DFT results

Calculations on a free-standing (001) film of 6 cation layers cut from anatase (I41/amd) TiO2 (2×2 cell, with 3 HF taken up on each face per 57 Å² cell) with one-shot HSE06 on r2SCAN+rVV10 orbitals and geometries (remark: this method missed its lab check; sensitive to the arrangement of H; the k-mesh can miss a band edge) yield an ionisation potential from the bulk valence band maximum averaged over the two faces of 8.50 eV.
With HSE06 on r2SCAN+rVV10 geometries, we obtain for a free-standing (010) film of 6 cation layers cut from polar orthorhombic (Pca21) ZrO2 (polar axis c, with 2 × (O replaced by NH) on each face per 27 Å² cell) (remark: not checked against measurements; sensitive to the arrangement of H; the k-mesh can miss a band edge) a VBM depth below the mean vacuum level of the two faces of 6.21 eV, an electron affinity referenced to the mean vacuum level of the two surfaces of 1.60 eV and a calculated band gap (counting any surface states) of 4.60 eV.
With r2SCAN+rVV10, we obtain for a free-standing (211) film of 5 cation layers cut from antipolar orthorhombic (Pbca) Hf0.5Zr0.5O2 (indexed on a 10.0 × 5.2 × 5.1 Å cell, Hf and Zr in alternate planes, with 4 H2O taken up on each face per 90 Å² cell) (remark: not checked against measurements; sensitive to the arrangement of H; the k-mesh can miss a band edge) an IE (higher-E_vac face) of 6.66 eV, a depth of the valence band maximum below the lower of the two surface vacuum levels of 6.29 eV, an electron affinity (E_vac − E_C), higher-E_vac face of 2.29 eV, an E_EA on the low-vacuum-level side of the slab of 1.92 eV and a calculated band gap (counting any surface states) of 4.37 eV.
With one-shot HSE06 on r2SCAN+rVV10 orbitals and geometries, we obtain for a freestanding HfO2 membrane with (100) faces and 6 cation layers, derived from the centrosymmetric Pbcn polymorph (indexed with a = 4.9 Å, b = 5.7 Å, c = 5.2 Å, slab cell relaxed in plane, per-area values normalized to the as-cut area, no adsorbates) (remark: this method missed its lab check; the k-mesh can miss a band edge) an ionisation potential from the bulk valence band maximum averaged over the two faces of 9.07 eV.
With r2SCAN+rVV10, we obtain for an unsupported monoclinic θ-Al2O3(001) film (C2/m, 3 cation layers) (hkl relative to a 11.8 Å × 2.9 Å × 5.6 Å cell, unpassivated) (remark: the same calculation in HSE06 missed its lab check; the k-mesh can miss a band edge) a bulk-referenced IP of the surface with the higher vacuum energy of 8.36 eV and a bulk-referenced ionization potential on the side with the lower vacuum level of 7.72 eV.